{"compound": "orthorhombic Hf₆ZrNb", "space_group": "Amm2, No. 38", "method": "DFT-r2SCAN", "N(EF) [per eV per atom]": 0.85}
{"compound": "orthorhombic Hf₃NbB₄", "space_group": "Amm2, No. 38", "method": "DFT-r2SCAN", "N(EF) [per eV per atom]": 0.38}
{"compound": "tetragonal Cs₄USe₅", "space_group": "I4, No. 79", "method": "r²SCAN+rVV10 shifted to the HSE06 gap", "calculated absorption onset relative to the band gap [eV]": 0.26, "lowest photon energy with direct absorption coefficient α_dir ≥ 10 μm⁻¹ [eV]": 2.09, "optical absorption coefficient for vertical transitions at a wavelength of 589 nm [per μm]": 12, "photovoltaic efficiency limit of a 0.5 μm film from direct optical transitions [%]": 15.8}
{"compound": "tetragonal Ca₂AgIn₇", "space_group": "P4̄m2, No. 115", "method": "DFT-r2SCAN", "color coordinate L*": 83, "CIELAB red-green coordinate a*": 2, "b*": -4, "C*": 4}
{"compound": "rhombohedral Ca₂Au₁₂Zn₅", "space_group": "R3̄m, No. 166", "method": "DFT-r2SCAN", "imaginary part of the dielectric constant due to interband transitions at 0.5 eV": 124, "imaginary part of the dielectric constant due to interband transitions at 0.75 eV": 72, "imaginary part of the dielectric constant due to interband transitions at 1 eV": 42, "imaginary part of the dielectric constant due to interband transitions at 1.25 eV": 30, "imaginary part of the dielectric constant due to interband transitions at 1.5 eV": 19, "imaginary part of the dielectric constant due to interband transitions at 2 eV": 8.9}
{"compound": "tetragonal ordered Ba₀.₅Sr₀.₅RhSi", "space_group": "P4mm, No. 99", "method": "r²SCAN+rVV10", "C11 [GPa]": 125, "C12 [GPa]": 45.4, "C13 [GPa]": 17.0, "C33 [GPa]": 30.6, "C44 [GPa]": 15.1, "C66 [GPa]": 69.7}
{"compound": "Ti4Co2In5", "space_group": "P2/m", "method": "DFT-r2SCAN", "Ti 3d contribution to N(EF) in states per eV per Ti atom": 0.67, "Co 3d contribution to N(EF) in states per eV per Co atom": 0.30, "In 5s contribution to N(EF) in states per eV per In atom": 0.019, "In 5p contribution to N(EF) in states per eV per In atom": 0.15}
{"compound": "Sc3Ni2Zn", "space_group": "P4/mmm", "method": "DFT-r2SCAN", "⟨V_Bader⟩(Sc) [Å³]": 11.3, "⟨V_Bader⟩(Ni) [Å³]": 21.3, "⟨V_Bader⟩(Zn) [Å³]": 22.8}